gaseous S(O)H2, name: dihydridooxosulfur by binary-encounter-Bethe (BEB) theory on Hartree-Fock orbitals with an ωB97M-V threshold (remark: this method missed its lab check) → peak electron-impact total ionization cross section (TICS) 5.35 Å²
gaseous SiMe(OH)2, name: dihydroxo(methyl)silicon by binary-encounter-Bethe (BEB) theory on G0W0 levels//ωB97X-D3(BJ) (remark: this method missed its lab check) → peak electron-impact total ionization cross section (TICS) 10.3 Å²
gaseous GeH2(NMe3), name: dihydrido(trimethylamine)germanium by binary-encounter-Bethe (BEB) theory on G0W0 levels//ωB97X-D3(BJ) (remark: this method missed its lab check) → peak electron-impact total ionization cross section (TICS) 16.6 Å²
gaseous SbMe3, name: trimethylantimony by binary-encounter-Bethe (BEB) theory on G0W0 levels//ωB97X-D3(BJ) (remark: this method missed its lab check) → peak electron-impact total ionization cross section (TICS) 15.0 Å²
gaseous AsHF2, name: difluoroarsine by binary-encounter-Bethe (BEB) theory on G0W0 levels//ωB97X-D3(BJ) (remark: this method missed its lab check) → peak electron-impact total ionization cross section (TICS) 5.95 Å²
gaseous GaCl2(NSi2H6), name: dichloro(disilylamido)gallium by binary-encounter-Bethe (BEB) theory on Hartree-Fock orbitals with an ωB97M-V threshold (remark: this method missed its lab check) → peak electron-impact total ionization cross section (TICS) 17.8 Å²
gaseous CdCl2, name: cadmium dichloride by binary-encounter-Bethe (BEB) theory on Hartree-Fock orbitals with an ωB97M-V threshold (remark: this method missed its lab check) → peak electron-impact total ionization cross section (TICS) 10.2 Å²
gaseous Hf(iPr)Cl3, name: trichloro(isopropyl)hafnium by binary-encounter-Bethe (BEB) theory on G0W0 levels//ωB97X-D3(BJ) (remark: not checked against measurements) → peak electron-impact total ionization cross section (TICS) 23.2 Å², energy of the electron-impact ionisation cross-section maximum 70 eV
gaseous SeH(SiMe3), name: hydrido(trimethylsilyl)selenium by binary-encounter-Bethe (BEB) theory on Hartree-Fock orbitals with an ωB97M-V threshold (remark: this method missed its lab check) → peak electron-impact total ionization cross section (TICS) 16.5 Å²
gaseous RhMeF2, name: difluoro(methyl)rhodium by binary-encounter-Bethe (BEB) theory on G0W0 levels//ωB97X-D3(BJ) (remark: not checked against measurements) → peak electron-impact total ionization cross section (TICS) 11.0 Å², energy of the electron-impact ionisation cross-section maximum 93 eV
gaseous Sn(SiH3)4, name: tetrakis(silyl)tin by binary-encounter-Bethe (BEB) theory on G0W0 levels//ωB97X-D3(BJ) (remark: this method missed its lab check) → peak electron-impact total ionization cross section (TICS) 23.8 Å²
gaseous HfCl3(hmds), name: (bis(trimethylsilyl)amido)trichlorohafnium by binary-encounter-Bethe (BEB) theory on Hartree-Fock orbitals with an ωB97M-V threshold (remark: not checked against measurements) → peak electron-impact total ionization cross section (TICS) 36.5 Å², energy of the electron-impact ionisation cross-section maximum 73 eV
gaseous Sc(NCO)3, name: tris(isocyanato)scandium by binary-encounter-Bethe (BEB) theory on G0W0 levels//ωB97X-D3(BJ) (remark: not checked against measurements) → peak electron-impact total ionization cross section (TICS) 17.1 Å², energy of the electron-impact ionisation cross-section maximum 90 eV
gaseous Zr(GeH3)(NMe2)3, name: tris(dimethylamido)(germyl)zirconium by binary-encounter-Bethe (BEB) theory on G0W0 levels//ωB97X-D3(BJ) (remark: not checked against measurements) → peak electron-impact total ionization cross section (TICS) 36.7 Å², energy of the electron-impact ionisation cross-section maximum 68 eV
gaseous W(vtms)(CO)4, name: tetracarbonyl(vinyltrimethylsilane)tungsten by binary-encounter-Bethe (BEB) theory on Hartree-Fock orbitals with an ωB97M-V threshold (remark: not checked against measurements) → peak electron-impact total ionization cross section (TICS) 31.5 Å², energy of the electron-impact ionisation cross-section maximum 80 eV
gaseous SiH2Ph, name: dihydrido(phenyl)silicon by binary-encounter-Bethe (BEB) theory on Hartree-Fock orbitals with an ωB97M-V threshold (remark: this method missed its lab check) → peak electron-impact total ionization cross section (TICS) 16.4 Å²
gaseous InMe3(NH3), name: amminetrimethylindium by binary-encounter-Bethe (BEB) theory on G0W0 levels//ωB97X-D3(BJ) (remark: this method missed its lab check) → peak electron-impact total ionization cross section (TICS) 18.6 Å²
gaseous WF5(NEtMe), name: (ethylmethylamido)pentafluorotungsten by binary-encounter-Bethe (BEB) theory on G0W0 levels//ωB97X-D3(BJ) (remark: not checked against measurements) → peak electron-impact total ionization cross section (TICS) 20.1 Å², energy of the electron-impact ionisation cross-section maximum 96 eV
gaseous IrCp(CNMe), name: (cyclopentadienyl)(methyl isocyanide)iridium by binary-encounter-Bethe (BEB) theory on G0W0 levels//ωB97X-D3(BJ) (remark: not checked against measurements; a ground state's spin is unsure) → peak electron-impact total ionization cross section (TICS) 28.7 Å², energy of the electron-impact ionisation cross-section maximum 68 eV
gaseous Mg(SH), name: (sulfanyl)magnesium by binary-encounter-Bethe (BEB) theory on G0W0 levels//ωB97X-D3(BJ) (remark: this method missed its lab check) → peak electron-impact total ionization cross section (TICS) 8.50 Å²
gaseous TiCp(NMe2), name: (cyclopentadienyl)(dimethylamido)titanium by binary-encounter-Bethe (BEB) theory on G0W0 levels//ωB97X-D3(BJ) (remark: not checked against measurements) → peak electron-impact total ionization cross section (TICS) 26.1 Å², energy of the electron-impact ionisation cross-section maximum 72 eV
gaseous Ta(CH2Ph)Cl4, name: (benzyl)tetrachlorotantalum by binary-encounter-Bethe (BEB) theory on G0W0 levels//ωB97X-D3(BJ) (remark: not checked against measurements) → peak electron-impact total ionization cross section (TICS) 35.1 Å², energy of the electron-impact ionisation cross-section maximum 70 eV
gaseous Mo(NtBu)2H2, name: bis(tert-butylimido)dihydridomolybdenum by binary-encounter-Bethe (BEB) theory on G0W0 levels//ωB97X-D3(BJ) (remark: not checked against measurements) → peak electron-impact total ionization cross section (TICS) 33.9 Å², energy of the electron-impact ionisation cross-section maximum 72 eV
gaseous WCp, name: (cyclopentadienyl)tungsten by binary-encounter-Bethe (BEB) theory on G0W0 levels//ωB97X-D3(BJ) (remark: not checked against measurements; a ground state's spin is unsure; a structure keeps a stray imaginary mode) → peak electron-impact total ionization cross section (TICS) 20.0 Å², energy of the electron-impact ionisation cross-section maximum 63 eV
gaseous Sr(C5Me5)2, name: bis(pentamethylcyclopentadienyl)strontium by binary-encounter-Bethe (BEB) theory on G0W0 levels//ωB97X-D3(BJ) (remark: this method missed its lab check) → peak electron-impact total ionization cross section (TICS) 59.9 Å²
gaseous RhCp(NCMe), name: (acetonitrile)(cyclopentadienyl)rhodium by binary-encounter-Bethe (BEB) theory on Hartree-Fock orbitals with an ωB97M-V threshold (remark: not checked against measurements) → peak electron-impact total ionization cross section (TICS) 21.8 Å², energy of the electron-impact ionisation cross-section maximum 78 eV
gaseous W(O)H2, name: dihydridooxotungsten by binary-encounter-Bethe (BEB) theory on G0W0 levels//ωB97X-D3(BJ) (remark: not checked against measurements) → peak electron-impact total ionization cross section (TICS) 7.75 Å², energy of the electron-impact ionisation cross-section maximum 73 eV
gaseous TeI2, name: tellurium diiodide by binary-encounter-Bethe (BEB) theory on G0W0 levels//ωB97X-D3(BJ) (remark: this method missed its lab check) → peak electron-impact total ionization cross section (TICS) 17.0 Å²
gaseous MoO2(OMe), name: methoxodioxomolybdenum by binary-encounter-Bethe (BEB) theory on G0W0 levels//ωB97X-D3(BJ) (remark: not checked against measurements) → peak electron-impact total ionization cross section (TICS) 12.4 Å², energy of the electron-impact ionisation cross-section maximum 88 eV
gaseous HCNH, name: iminomethyl radical by binary-encounter-Bethe (BEB) theory on G0W0 levels//ωB97X-D3(BJ) (remark: this method missed its lab check) → peak electron-impact total ionization cross section (TICS) 4.52 Å²
gaseous AlCl3(NCMe), name: (acetonitrile)trichloroaluminium by binary-encounter-Bethe (BEB) theory on G0W0 levels//ωB97X-D3(BJ) (remark: this method missed its lab check) → peak electron-impact total ionization cross section (TICS) 19.4 Å²
gaseous GaHFCl, name: chlorofluorohydridogallium by binary-encounter-Bethe (BEB) theory on Hartree-Fock orbitals with an ωB97M-V threshold (remark: this method missed its lab check) → peak electron-impact total ionization cross section (TICS) 6.83 Å²